Computed values

r2SCAN+rVV10 run on La2ThO (space group P4/nmm) finished: maximum local moment m_max = 0.12 μ_B, μ_0M_s = 0.08 T, Fermi-level spin polarization magnitude = 1 %, E(lowest non-FM order) − E(FM) = 10 meV per magnetic atom
DFT-r2SCAN run on CHf2N3Zr2 (space group R-3m) finished: K_0 = 258 GPa
DFT-r2SCAN run on B8Mg3Sc (space group P6/mmm) finished: Drude plasma frequency calculated with r2SCAN = 4.52 eV, 300 K resistivity of 8-nm-wide square nanowires calculated with the r²SCAN functional = 26.7 micro-ohm cm, Ziman resistivity ρ_e-ph at T = 77 K (r²SCAN) = 0.20 micro-ohm cm, τ_Drude (300 K, r2SCAN) = 25.8 fs, temperature coefficient of resistivity (TCR) due to electron-phonon scattering at 300 K = 0.629 % per K, r2SCAN electrical resistivity anisotropy ratio (max/min) = 1.36
r2SCAN+rVV10 run on BaAlON (space group Pbca), (102) surface finished: specific surface energy = 1.08 J/m²